Calculated properties

compound  system  functional  remark  result
the aqueous equilibrium [Fe(H2O)6]³⁺ + C6H12NO4⁻ ⇌ [Fe(C6H12NO4)(H2O)2]²⁺ + 4 H2O  ligand, in any protonation state: bicinate  r2SCAN-D4/SMD//B3LYP-D4 with no outer waters  the same calculation in ωB97M-V/SMD missed its lab check; the method's mean absolute error on like measurements is 10.1 log units  log₁₀ K_bind (25 °C) 27.1
solution-phase equilibrium C7H3NO4²⁻ + [Zn(H2O)6]²⁺ ⇌ [Zn(C7H3NO4)(H2O)4]⁰ + 2 H2O (solvent: water)  ligand, in any protonation state: dipicolinate  PBE0-D3(BJ)/SMD//B3LYP-D4 with no outer waters  the same calculation in ωB97M-V/SMD missed its lab check; the method's mean absolute error on like measurements is 10.0 log units  log₁₀ K_bind (25 °C) 15.9
complex formation equilibrium [Fe(H2O)6]³⁺ + C4H5NO4²⁻ ⇄ [Fe(C4H5NO4)(H2O)3]⁺ + 3 H2O in aqueous medium  ligand, in any protonation state: iminodiacetate  ωB97M-V/SMD//B3LYP-D4 with 12 explicit outer waters  this method missed its lab check; the method's mean absolute error on like measurements is 2.5 log units; a structure keeps a stray imaginary mode  log₁₀ K_bind (25 °C) 18.5
the aqueous equilibrium [Cd(C2H8N2)(H2O)4]²⁺ + C2H8N2 ⇌ [Cd(C2H8N2)2(H2O)2]²⁺ + 2 H2O  ligand, in any protonation state: ethylenediamine  ωB97M-V/SMD//B3LYP-D4 with no outer waters  this method missed its lab check; the method's mean absolute error on like measurements is 9.3 log units  log₁₀ K_bind (25 °C) 9.7; standard reaction Gibbs energy at 25 °C -55.3 kJ mol⁻¹
reaction of [Au(C2H4O2)(OH)(H2O)2]²⁺ with C2H3O2⁻ in water to give [Au(C2H3O2)2(H2O)2]⁺ and H2O  ligand, in any protonation state: acetate  DLPNO-CCSD(T)/CBS//B3LYP-D4 plus ωB97M-V/SMD solvation with no outer waters  the same calculation in ωB97M-V/SMD missed its lab check; the method's mean absolute error on like measurements is 9.5 log units  log₁₀ K_bind (25 °C) 20.1
[In(C5H7O2)(H2O)4]²⁺ + C5H7O2⁻ = [In(C5H7O2)2(H2O)2]⁺ + 2 H2O (aqueous)  ligand, in any protonation state: acetylacetonate  ωB97M-V/SMD//B3LYP-D4 with 12 explicit outer waters  this method missed its lab check; the method's mean absolute error on like measurements is 2.5 log units  log₁₀ K_bind (25 °C) 7.0; standard reaction Gibbs energy at 25 °C -40.2 kJ mol⁻¹
addition of one C2H4NO2⁻ ligand to [Fe(C2H4NO2)(H2O)4]⁺ in water to form neutral [Fe(C2H4NO2)2(H2O)2] with loss of 2 H2O  ligand, in any protonation state: glycinate  PBE0-D3(BJ)/SMD//B3LYP-D4 with no outer waters  the same calculation in ωB97M-V/SMD missed its lab check; the method's mean absolute error on like measurements is 10.0 log units  log₁₀ K_bind (25 °C) 10.2
complexation equilibrium [Fe(C2O4)(H2O)4](aq) + C2O4²⁻(aq) ⇌ [Fe(C2O4)2(H2O)2]²⁻(aq) + 2 H2O  ligand, in any protonation state: oxalate  LC-ωPBE-D3(BJ)/SMD//B3LYP-D4 with no outer waters  the same calculation in ωB97M-V/SMD missed its lab check; the method's mean absolute error on like measurements is 10.4 log units  log₁₀ K_bind (25 °C) 10.4
formation of [Ir(C3H4N2)(H2O)5]³⁺ from [Ir(H2O)6]³⁺ and C3H4N2 in water with loss of H2O  ligand, in any protonation state: imidazole  ωB97M-V/SMD//B3LYP-D4 with 12 explicit outer waters plus a DLPNO-CCSD(T) correction found without them  the same calculation in ωB97M-V/SMD missed its lab check; the method's mean absolute error on like measurements is 2.3 log units; a structure keeps a stray imaginary mode  log₁₀ K_bind (25 °C) 13.4
the aqueous equilibrium [Cr(C2H3N3)(H2O)5]³⁺ + C2H3N3 ⇌ [Cr(C2H3N3)2(H2O)4]³⁺ + H2O  ligand, in any protonation state: 1,2,4-triazole  PBE0-D3(BJ)/SMD//B3LYP-D4 with 12 explicit outer waters  the same calculation in ωB97M-V/SMD missed its lab check; the method's mean absolute error on like measurements is 3.3 log units  log₁₀ K_bind (25 °C) 1.7
aqueous equilibrium [Ce(H2O)9]⁴⁺ + C2H4O7P2⁴⁻ ⇌ [Ce(C2H5O7P2)(OH)(H2O)4] + 4 H2O  ligand, in any protonation state: 1-hydroxyethane-1,1-diphosphonate  LC-ωPBE-D3(BJ)/SMD//B3LYP-D4 with no outer waters  the same calculation in ωB97M-V/SMD missed its lab check; the method's mean absolute error on like measurements is 10.4 log units  log₁₀ K_bind (25 °C) 64.2
[V(H2O)6]³⁺(aq) + C6H5O7³⁻(aq) ⇌ [V(C6H5O7)(H2O)3](aq) + 3 H2O  ligand, in any protonation state: citrate  ωB97M-V/SMD//B3LYP-D4 with 12 explicit outer waters  this method missed its lab check; the method's mean absolute error on like measurements is 2.5 log units  log₁₀ K_bind (25 °C) 14.0; standard reaction Gibbs energy at 25 °C -79.7 kJ mol⁻¹
aqueous complexation reaction [Mo(H2O)6]³⁺ + C2H4NO2⁻ = [Mo(C2H4NO2)(H2O)4]²⁺ + 2 H2O  ligand, in any protonation state: glycinate  ωB97M-V/SMD//B3LYP-D4 with no outer waters  this method missed its lab check; the method's mean absolute error on like measurements is 9.3 log units  log₁₀ K_bind (25 °C) 21.1; standard reaction Gibbs energy at 25 °C -120.2 kJ mol⁻¹
addition of one C2H4NO2⁻ ligand to [Ru(C2H4NO2)(H2O)4]⁺ in water to form neutral [Ru(C2H4NO2)2(H2O)2] with loss of 2 H2O  ligand, in any protonation state: glycinate  ωB97M-V/SMD//B3LYP-D4 with 12 explicit outer waters plus a DLPNO-CCSD(T) correction found without them  the same calculation in ωB97M-V/SMD missed its lab check; the method's mean absolute error on like measurements is 2.3 log units  log₁₀ K_bind (25 °C) 13.0
aqueous equilibrium [Ce(C2H5NO2)(OH)(H2O)5]³⁺ + C2H4NO2⁻ ⇌ [Ce(C2H5NO2)2(OH)2(H2O)4]²⁺  ligand, in any protonation state: glycinate  ωB97M-V/SMD//B3LYP-D4 with no outer waters  this method missed its lab check; the method's mean absolute error on like measurements is 9.3 log units  log₁₀ K_bind (25 °C) 13.3; standard reaction Gibbs energy at 25 °C -76.1 kJ mol⁻¹
complex formation equilibrium [Mo(H2O)6]³⁺ + C3H2O4²⁻ ⇄ [Mo(C3H2O4)(H2O)4]⁺ + 2 H2O in aqueous medium  ligand, in any protonation state: malonate  r2SCAN-D4/SMD//B3LYP-D4 with 12 explicit outer waters  the same calculation in ωB97M-V/SMD missed its lab check; the method's mean absolute error on like measurements is 2.9 log units  log₁₀ K_bind (25 °C) 17.1
aqueous-phase displacement of H2O from the [GaI(H2O)5]²⁺ ion by I⁻ to form [GaI2(H2O)4]⁺  -  ωB97M-V/SMD//B3LYP-D4 with 12 explicit outer waters  this method missed its lab check; the method's mean absolute error on like measurements is 2.5 log units  log₁₀ K_bind (25 °C) -5.2; standard reaction Gibbs energy at 25 °C 29.7 kJ mol⁻¹
formation of [Ag(C2H3N3)2]⁺ from [Ag(C2H3N3)(H2O)2]⁺ and C2H3N3 in water with loss of 2 H2O  ligand, in any protonation state: 1,2,4-triazole  DLPNO-CCSD(T)/CBS//B3LYP-D4 plus ωB97M-V/SMD solvation with no outer waters  the same calculation in ωB97M-V/SMD missed its lab check; the method's mean absolute error on like measurements is 9.5 log units  log₁₀ K_bind (25 °C) 5.3
complex formation equilibrium [Ir(H2O)6]³⁺ + C2O4²⁻ ⇄ [Ir(C2O4)(H2O)4]⁺ + 2 H2O in aqueous medium  ligand, in any protonation state: oxalate  ωB97M-V/SMD//B3LYP-D4 with 12 explicit outer waters plus a DLPNO-CCSD(T) correction found without them  the same calculation in ωB97M-V/SMD missed its lab check; the method's mean absolute error on like measurements is 2.3 log units  log₁₀ K_bind (25 °C) 16.9
reaction of aqueous Au(CH2N5)(H2O) with CH2N5⁻ to form Au(CH2N5)2⁻ and H2O  ligand, in any protonation state: 5-aminotetrazolate  PBE0-D3(BJ)/SMD//B3LYP-D4 with no outer waters  the same calculation in ωB97M-V/SMD missed its lab check; the method's mean absolute error on like measurements is 10.0 log units  log₁₀ K_bind (25 °C) 13.9
aqueous-phase ligand exchange between [SnCl2(H2O)] and Cl⁻ yielding [SnCl3]⁻ + H2O  -  r2SCAN-D4/SMD//B3LYP-D4 with 12 explicit outer waters  the same calculation in ωB97M-V/SMD missed its lab check; the method's mean absolute error on like measurements is 2.9 log units  log₁₀ K_bind (25 °C) -1.7
[Rh(H2O)6]³⁺ + CH2N5⁻ ⇌ [Rh(CH3N5)(OH)(H2O)4]²⁺ + H2O in water  ligand, in any protonation state: 5-aminotetrazolate  r2SCAN-D4/SMD//B3LYP-D4 with no outer waters  the same calculation in ωB97M-V/SMD missed its lab check; the method's mean absolute error on like measurements is 10.1 log units  log₁₀ K_bind (25 °C) 24.6
reaction [Ru(C3H4N2)(H2O)5]²⁺ + C3H4N2 ⇌ [Ru(C3H4N2)2(H2O)4]²⁺ + H2O in aqueous solution  ligand, in any protonation state: imidazole  r2SCAN-D4/SMD//B3LYP-D4 with no outer waters  the same calculation in ωB97M-V/SMD missed its lab check; the method's mean absolute error on like measurements is 10.1 log units  log₁₀ K_bind (25 °C) 11.6
aqueous complexation reaction [In(H2O)6]³⁺ + C5H8NO2⁻ = [In(C5H8NO2)(H2O)4]²⁺ + 2 H2O  ligand, in any protonation state: L-prolinate  PBE0-D3(BJ)/SMD//B3LYP-D4 with 12 explicit outer waters  the same calculation in ωB97M-V/SMD missed its lab check; the method's mean absolute error on like measurements is 3.3 log units  log₁₀ K_bind (25 °C) 10.5